When F bound to a monovacancy in cubic Ag in Fm3̄m (F in 12-fold Ag coordination) is calculated with r²SCAN (remark: it has a very soft mode at the vacancy, so its vibrations are rough), the imaginary vibrational energy ħω of F in the fixed host (lowest of three modes) is 7 meV, the imaginary vibrational energy ħω of F in the fixed host (middle of three modes) is 7 meV and the vibrational energy ħω of F in the fixed host (highest of three modes) is 8 meV.